r2SCAN+U predicts that barium iron tin oxide (Ba3FeSn2O9) in P-3m1 has a states at Fermi level with spin-orbit coupling of 0.08 per eV per atom. DFT-r2SCAN predicts that Cr4Rh5Ir4 in I4/m has a states at Fermi level with spin-orbit coupling of 0.85 per eV per atom and a cohesive energy with spin-orbit coupling of 5.22 eV/atom. DFT-r2SCAN gives ScMg2Sn2 in Cmcm a states at Fermi level with spin-orbit coupling of 0.34 per eV per atom. DFT-r2SCAN gives strontium ruthenium rhodium antimonide (SrRuRhSb2) in I-4m2 a states at Fermi level with spin-orbit coupling of 0.45 per eV per atom.